First-principles data

With r2SCAN with the RPA's correction, we obtain for L10 MnPd (P4/mmm) a mean energy of a vacancy set including the random-phase approximation correction of 1.47 eV.
Calculations on B2 MgAg (Pm-3m, cubic) with r2SCAN with the RPA's correction yield a mean energy of a vacancy set including the random-phase approximation correction of 1.04 eV.
Calculations on D03 Fe3Ni with r2SCAN with the RPA's correction yield a mean energy of a vacancy set including the random-phase approximation correction of 1.25 eV.
Calculations on Fe6AlGe (P4/mmm) with r2SCAN with the RPA's correction yield a mean energy of a vacancy set including the random-phase approximation correction of 1.60 eV.
With r2SCAN with the RPA's correction, we obtain for MnP-type NiSi (Pnma) a mean energy of a vacancy set including the random-phase approximation correction of 1.34 eV.
Calculations on beta-AuCd with r2SCAN with the RPA's correction yield a mean energy of a vacancy set including the random-phase approximation correction of 0.64 eV.
With r2SCAN with the RPA's correction, we obtain for L12 TiPt3 (Pm-3m) a mean energy of a vacancy set including the random-phase approximation correction of 1.49 eV.
With r2SCAN with the RPA's correction, we obtain for NiAs-type IrSb a mean energy of a vacancy set including the random-phase approximation correction of 1.22 eV.
Calculations on beta-WB (Cmcm, orthorhombic) with r2SCAN with the RPA's correction yield a mean energy of a vacancy set including the random-phase approximation correction of 0.47 eV.
With r2SCAN with the RPA's correction, we obtain for Cu3Ga (Pmmn) a mean energy of a vacancy set including the random-phase approximation correction of 0.92 eV.
With r2SCAN with the RPA's correction, we obtain for Mn3FeAl4 (I4/mmm, tetragonal) a mean energy of a vacancy set including the random-phase approximation correction of 1.81 eV.
With r2SCAN with the RPA's correction, we obtain for C54 TiSi2 a mean energy of a vacancy set including the random-phase approximation correction of 2.41 eV.
With r2SCAN with the RPA's correction, we obtain for YAg (Pm-3m, cubic) a mean energy of a vacancy set including the random-phase approximation correction of 1.50 eV.
Calculations on Ti2NiSi2 (C2/m, monoclinic) with r2SCAN with the RPA's correction yield a mean energy of a vacancy set including the random-phase approximation correction of 1.72 eV.
With r2SCAN with the RPA's correction, we obtain for B20 ReSi a mean energy of a vacancy set including the random-phase approximation correction of 1.67 eV.
Calculations on Co3Ni (P63/mmc, hexagonal) with r2SCAN with the RPA's correction yield a mean energy of a vacancy set including the random-phase approximation correction of 2.07 eV.
With r2SCAN with the RPA's correction, we obtain for Pd4Ge (P-1, triclinic) a mean energy of a vacancy set including the random-phase approximation correction of 1.14 eV.
With r2SCAN with the RPA's correction, we obtain for NiAs-type MnSb a mean energy of a vacancy set including the random-phase approximation correction of 1.42 eV.
With r2SCAN with the RPA's correction, we obtain for L12 Fe3Ga a mean energy of a vacancy set including the random-phase approximation correction of 1.94 eV.
With r2SCAN with the RPA's correction, we obtain for CrRh5 (Cmmm, orthorhombic) a mean energy of a vacancy set including the random-phase approximation correction of 2.35 eV.
With r2SCAN with the RPA's correction, we obtain for Ta2Si (I4/mcm, tetragonal) a mean energy of a vacancy set including the random-phase approximation correction of 2.84 eV.
With r2SCAN with the RPA's correction, we obtain for Zr2TaSi2 (P4/mbm, tetragonal) a mean energy of a vacancy set including the random-phase approximation correction of 3.35 eV.
With r2SCAN with the RPA's correction, we obtain for WRu3Si2 (P4/mmm, tetragonal) a mean energy of a vacancy set including the random-phase approximation correction of 1.88 eV.
With the RPA on a set of vacancies (on r2SCAN's orbitals, as a correction to PBEsol), we obtain for fluorite-type CuAl2 (Fm-3m, cubic) a mean energy of a vacancy set including the random-phase approximation correction of 1.74 eV.
With r2SCAN with the RPA's correction, we obtain for MnP-type NiGe a mean energy of a vacancy set including the random-phase approximation correction of 1.26 eV.
With r2SCAN with the RPA's correction, we obtain for Au2Be (I4/mmm, tetragonal) a mean energy of a vacancy set including the random-phase approximation correction of 0.78 eV.
With r2SCAN with the RPA's correction, we obtain for AuCu3-type YIn3 (Pm-3m, cubic) a mean energy of a vacancy set including the random-phase approximation correction of 0.90 eV.
With r2SCAN with the RPA's correction, we obtain for Cr2SiB2 (Cmmm, orthorhombic) a mean energy of a vacancy set including the random-phase approximation correction of 0.93 eV.
With r2SCAN with the RPA's correction, we obtain for FeCoNi2 (P4/mmm) a mean energy of a vacancy set including the random-phase approximation correction of 1.97 eV.
With the RPA on a set of vacancies (on r2SCAN's orbitals, as a correction to PBEsol), we obtain for NbCoBe (Imma, orthorhombic) a mean energy of a vacancy set including the random-phase approximation correction of 2.02 eV.
Calculations on Sc3In (Pm-3m) with r2SCAN with the RPA's correction yield a mean energy of a vacancy set including the random-phase approximation correction of 1.79 eV.
Calculations on CsCl-type AgZn with r2SCAN with the RPA's correction yield a mean energy of a vacancy set including the random-phase approximation correction of 0.65 eV.